First-principles data

According to transition-state theory on ωB97M-V//r²SCAN+rVV10, the reaction Ru(dmbd)(CO)2* + H2 → Ru(dmbd)(CO)2(H2) (which leaves the surface) on amorphous HfO2 with 6.7 OH sites per square nanometer on which Ru(dmbd)(CO)3 has released CO to leave adsorbed Ru(dmbd)(CO)2 (at a gas pressure of 10 Pa, in a 1.19 nm² simulation cell) (remark: not checked against measurements; one patch of a glass that a learned potential made; the precursor's own reaction is doubtful) has a log10(r_net / s⁻¹) per site at 150 °C, competing reactions neglected of -3.7, a log10(r_net / s⁻¹) per site at 250 °C, competing reactions neglected of -2.2, a log10(r_net / s⁻¹) per site at 350 °C, competing reactions neglected of -1.2 and a log10(r_net / s⁻¹) per site at 450 °C, competing reactions neglected of -0.4. According to transition-state theory on rev-vdW-DF2//r²SCAN+rVV10, bis(ethylcyclopentadienyl)ruthenium adsorbed on a full inhibitor layer of aniline (bound by aniline → C6H6N* + H*; 2.7 per nm²), less one molecule per cell, on bare NiSi(010) surface, indexed in Pnma with b as the shortest axis (at a gas pressure of 10 Pa, in a 1.13 nm² simulation cell) (remark: not checked against measurements; crowded by its periodic images; the slab has a lower form; with estimated vibrations) has a log10 of the equilibrium fractional coverage of the molecular (non-dissociated) precursor state at 250 °C, ignoring its reactions of -4.1. At the transition-state theory on optB88-vdW//r²SCAN+rVV10 level, the reaction Hf(NMe2)4 → Hf(NMe2)3* + NMe2* (Hf(NMe2)4 = tetrakis(dimethylamido)hafnium) at a full inhibitor layer of (dimethylamino)dimethyl(octyl)silane (bound by SiMe2(nOct)(NMe2) → SiC12H28N* + ½ H2; 1.9 per nm²), less one molecule per cell, on bare Ru(0001) (1.57 nm² cell, gas at 10 Pa) (remark: not checked against measurements; the reference layer relaxed to a lower form; with estimated vibrations) shows a log10 k_fwd (k_fwd in s⁻¹, adsorbed reactant) at 250 °C of -8.1. According to transition-state theory on optB88-vdW//r²SCAN+rVV10, the reaction C4H12NSi* → CH3* + C3H9NSi* at a full inhibitor layer of bis(dimethylamino)dimethylsilane (bound by SiMe2(NMe2)2 → SiC4H12N* + C2H6N*; 1.3 per nm²) on clean W(110) (cell footprint 1.48 nm²) (remark: r2SCAN+rVV10 missed its lab check on layers' densities and losses; with estimated vibrations) has an Arrhenius parameter Ea for the forward rate constant at 250 °C of 0.75 eV, a log10 of the first-order rate constant of the forward reaction in s⁻¹ at 250 °C of 5.7 and a log10 of the forward turnover frequency in s⁻¹ at 250 °C, neglecting the reverse reaction of 5.7. At the transition-state theory on rev-vdW-DF2//r²SCAN+rVV10 level, the reaction O-H* + Ru(C6H6)(chd) → O-Ru(chd)(C6H6·H)* (Ru(C6H6)(chd) = (benzene)(1,3-cyclohexadiene)ruthenium) on TiN(111), with a full layer of O in the places of the next N, and H on one O in three (0.93 nm² cell, gas at 10 Pa) (remark: this method missed its lab check on sticking probabilities; the product can fall back, so it assumes a further step that takes 1 s; with estimated vibrations) shows a log10(r_net / s⁻¹) per site at 150 °C, competing reactions neglected of -26.2, a log10(r_net / s⁻¹) per site at 250 °C, competing reactions neglected of -24.0, a log10(r_net / s⁻¹) per site at 350 °C, competing reactions neglected of -22.4 and a log10(r_net / s⁻¹) per site at 450 °C, competing reactions neglected of -21.3. According to r²SCAN+rVV10, tricarbonyl(trimethylenemethane)ruthenium adsorbed on a full inhibitor layer of (dimethylamino)trimethylsilane (bound by SiMe3(NMe2) → SiC5H14N* + H*; 2.7 per nm²), less one molecule per cell, on clean CoSi2(111) whose top three atomic planes are Si, Co and Si, in that order (cell footprint 1.10 nm²) has a shortest H···H distance between the molecule and an inhibitor of 2.09 Å, a z-position of the precursor Ru relative to the top heavy atom of the undisturbed layer of -0.5 Å and a net Bader charge of the adsorbed molecule of -0.05 e. At the transition-state theory on r²SCAN+rVV10 level, the reaction Si-H* + MoOCl4 → Si-Cl* + MoHOCl3 on Si(100)-(2×1) with two H per dimer, one on each dimer atom (at a gas pressure of 10 Pa, in a 1.18 nm² simulation cell) (remark: this method missed its lab check on sticking probabilities; an electron probably moves on adsorption) shows an Arrhenius activation energy referenced to the adsorbed state at 250 °C of 0.83 eV, a lg(A/s⁻¹) for the forward reaction of the adsorbed reactant, T = 250 °C of 12.2 and a log10 k_fwd (k_fwd in s⁻¹, adsorbed reactant) at 250 °C of 4.2. According to transition-state theory on optB88-vdW//r²SCAN+rVV10, the reaction N-H* + SiMe3(NMe2) → N-SiMe3* + HNMe2 (SiMe3(NMe2) = (dimethylamino)trimethylsilane) on θ-TaN(0001), with a full layer of NH in the places of the next N (0.89 nm² cell, gas at 10 Pa) (remark: r2SCAN+rVV10 missed its lab check on sticking probabilities; a structure isn't fully relaxed; its electronic state is in doubt) has a log10(r_net / s⁻¹) per site at 150 °C, competing reactions neglected of -30.8, a log10(r_net / s⁻¹) per site at 250 °C, competing reactions neglected of -25.6, a log10(r_net / s⁻¹) per site at 350 °C, competing reactions neglected of -22.1 and a log10(r_net / s⁻¹) per site at 450 °C, competing reactions neglected of -19.5. At the r²SCAN+rVV10 level, the reaction C4H7O2* + H2O → nPrCOOH + OH* at a full inhibitor layer of butanoic acid (bound by nPrCOOH + OH* → C4H7O2* + H2O; 3.4 per nm²) on amorphous SiO2 with 4.1 OH per nm² (1.45 nm² cell) (remark: this method missed its lab check on layers' densities and losses; one patch of a glass that a learned potential made; the slab has a lower form) shows an energy change of reaction from isolated reactants to adsorbed products of -0.82 eV, an E(separated products) − E(separated reactants) of 0.35 eV, an energy of the separated products relative to the separated reactants, with surface annealing of 0.15 eV and a reaction energy for desorption of the gaseous product of 1.18 eV. According to transition-state theory on rev-vdW-DF2//r²SCAN+rVV10, the reaction Ru(EtCp)2 → Ru(EtCp)* + EtCp* (Ru(EtCp)2 = bis(ethylcyclopentadienyl)ruthenium) on bare Ta(110) (1.23 nm² cell, gas at 10 Pa) (remark: this method missed its lab check on sticking probabilities; a higher saddle may lie on the way) has a log10 of the backward rate constant (s⁻¹) at 250 °C of -1.0 and a log10 of the reaction probability at 250 °C of 0.0. At the transition-state theory on rev-vdW-DF2//r²SCAN+rVV10 level, the reaction 2 PC6H6O3* → PC6H6O2* + PC6H5O3* + HO* at a full inhibitor layer of phenylphosphonic acid (bound by PhPO3H2 → PC6H6O3* + ½ H2; 4.7 per nm²) on clean Cu(111) (cell footprint 1.48 nm²) (remark: r2SCAN+rVV10 missed its lab check on layers' densities and losses; with estimated vibrations) shows an Arrhenius parameter Ea for the forward rate constant at 250 °C of 2.52 eV, a log10 of the first-order rate constant of the forward reaction in s⁻¹ at 250 °C of -10.7 and a log10 of the forward turnover frequency in s⁻¹ at 250 °C, neglecting the reverse reaction of -10.7. According to r²SCAN+rVV10, MoOCl4 adsorbed on (0001)-oriented wurtzite ZnO with a hydroxyl-terminated surface carrying 5.6 bridged OH groups/nm² (cell footprint 1.08 nm²) (remark: a lower, reacted state exists; includes a rearrangement of the surface; the polar slab has an unscreened field) has a d_min(Mo_molecule–O_surface) of 1.76 Å, a d_min(Cl_molecule–Zn_surface) of 2.28 Å, a d_min(O_molecule–Zn_surface) of 2.06 Å, a Δd_max(Mo–Cl)/d0 upon adsorption of 16 % and a net Bader charge of the adsorbed molecule of -0.62 e. At the transition-state theory on rev-vdW-DF2//r²SCAN+rVV10 level, the reaction MoO2(acac)2 → MoO2(acac)* + acac* (MoO2(acac)2 = bis(acetylacetonato)dioxomolybdenum) on clean Pt(111) (at a gas pressure of 10 Pa, in a 1.67 nm² simulation cell) (remark: this method missed its lab check on sticking probabilities; a lower path may exist; a structure isn't fully relaxed; its electronic state is in doubt; the product can fall back, so it assumes a further step that takes 1 s; the saddle covers only part of the step; with estimated vibrations) shows a log10(r_net / s⁻¹) per site at 150 °C, competing reactions neglected of -1.7, a log10(r_net / s⁻¹) per site at 250 °C, competing reactions neglected of -2.2, a log10(r_net / s⁻¹) per site at 350 °C, competing reactions neglected of -4.7 and a log10(r_net / s⁻¹) per site at 450 °C, competing reactions neglected of -6.4. At the transition-state theory on HSE06-D3(BJ)//r²SCAN+rVV10 level, the reaction Ru(chd)(CO)2* + H2 → Ru(chd)(CO)2(H2) (which leaves the surface) on amorphous MoO3 with 4.1 OH per nm² (a model of molybdenum's native oxide), carrying the product of Ru(chd)(CO)3 → Ru(chd)(CO)2* + CO (1.46 nm² cell, gas at 10 Pa) (remark: not checked against measurements; its electronic state is in doubt; one patch of a glass that a learned potential made; the precursor's own reaction is doubtful) shows an Arrhenius-form activation energy for release of the gaseous product from the surface at 250 °C of 1.23 eV and a decadic logarithm of the rate constant for release of the gaseous product from the surface in s⁻¹ at 250 °C of 4.8. At the transition-state theory on r²SCAN+rVV10 (no better than guessing on published processes) level, the initial uptake of B2H6 with no inhibitor on Si0.5Ge0.5(100)-(2×1), with one H on each dimer atom versus amorphous SiO2 with 4.1 OH per nm² (precursor at 10 Pa) (remark: this method missed its lab check on sticking probabilities; first steps on ideal surfaces, not a film's selectivity; one patch of a glass that a learned potential made; the slab has a lower form; this approach missed its lab check on selectivity; uptake on H-terminated SiGe may be too low) shows a lg(uptake rate on H-terminated SiGe / uptake rate on SiO2) at 400 °C of -2.7, a lg(uptake rate on H-terminated SiGe / uptake rate on SiO2) at 500 °C of -2.2 and a lg(uptake rate on H-terminated SiGe / uptake rate on SiO2) at 600 °C of -1.8. At the optB88-vdW//r²SCAN+rVV10 level, the reaction [C4H9S]* + Ru(tmm)(CO)3 → [C4H9S]Ru(tmm)(CO)2* + CO (Ru(tmm)(CO)3 = tricarbonyl(trimethylenemethane)ruthenium) at a full inhibitor layer of butanethiol (bound by BuSH + OH* → C4H9S* + H2O; 5.7 per nm²), less one molecule per cell, on OH-terminated wz-CoO(0001), 5.7 bridge-bonded OH per nm², a model for cobalt's native oxide (cell footprint 1.40 nm²) (remark: not checked against measurements; from a constrained structure, not a true saddle; this method nearly closes the oxide's gap) shows an energy of the transition state with respect to the separated reactants of 3.68 eV and an activation barrier relative to the adsorbed state of 4.33 eV. At the optB88-vdW//r²SCAN+rVV10 level, the reaction O-H* + SiH4 → O-SiH3* + H2 on a-Al2O3 with a surface OH coverage of 7.2 per nm² (cell footprint 1.11 nm²) (remark: r2SCAN+rVV10 missed its lab check on barriers; a higher saddle may lie on the way; an unconfirmed saddle; one patch of a glass that a learned potential made; other bonds change too; the slab has a lower form) shows an energy of the transition state with respect to the separated reactants of 0.39 eV. According to transition-state theory on rev-vdW-DF2//r²SCAN+rVV10, the reaction MoO2Br* + H2 → MoHOBr(OH)* on disordered RuO2 layer on Ru(0001), with 3.8 OH per nm² (a model of ruthenium's native oxide), carrying the product of O-H* + MoO2Br2 → O-MoO2Br* + HBr (at a gas pressure of 10 Pa, in a 1.57 nm² simulation cell) (remark: not checked against measurements; its electronic state is in doubt; one patch of a glass that a learned potential made; with estimated vibrations) has a log10 k_fwd (k_fwd in s⁻¹, adsorbed reactant) at 250 °C of -1.3. At the transition-state theory on optB88-vdW//r²SCAN+rVV10 level, the reaction Ru(chd)(CO)2* + H2 → Ru(chd)(CO)2(H2) (which leaves the surface) on hydroxylated monoclinic ZrO2(-111), with 4.5 bridging OH per nm², carrying the product of Ru(chd)(CO)3 → Ru(chd)(CO)2* + CO (at a gas pressure of 10 Pa, in a 1.33 nm² simulation cell) (remark: not checked against measurements) shows an Arrhenius activation energy referenced to the adsorbed state at 250 °C of 0.74 eV, a log10 k_fwd (k_fwd in s⁻¹, adsorbed reactant) at 250 °C of 5.3, a log10 of the backward rate constant (s⁻¹) at 250 °C of 10.6, an Arrhenius-form activation energy for release of the gaseous product from the surface at 250 °C of 0.64 eV, a decadic logarithm of the rate constant for release of the gaseous product from the surface in s⁻¹ at 250 °C of 11.5 and a log10 of the reaction probability at 250 °C of -7.6. According to HSE06-D3(BJ)//r²SCAN+rVV10, the reaction Ru(PhEt)* + H2 → RuH(PhEt)* + H* (with that H on an atom that held the fragment) on amorphous WO3 with 4.1 OH per nm² (a model of tungsten's native oxide), carrying the product of Ru(PhEt)(Et-chd) → Ru(PhEt)* + Et-chd (cell footprint 1.46 nm²) (remark: not checked against measurements; a lower path may exist; its electronic state is in doubt; one patch of a glass that a learned potential made; the precursor's own reaction is doubtful) has an activation barrier relative to the adsorbed state of 0.72 eV and an energy of the transition state with respect to the separated reactants of 0.60 eV. At the transition-state theory on optB88-vdW//r²SCAN+rVV10 level, H2 adsorbed on β-Si3N4(0001) with 6.0 OH and 6.0 NH per nm², carrying the product of Mo(cht)(CO)3 → Mo(cht)(CO)2* + CO (at a gas pressure of 10 Pa, in a 1.50 nm² simulation cell) (remark: not checked against measurements; the precursor's own reaction is doubtful; the slab has a lower form) shows a log10 of the equilibrium fractional coverage of the molecular (non-dissociated) precursor state at 250 °C, ignoring its reactions of -7.4.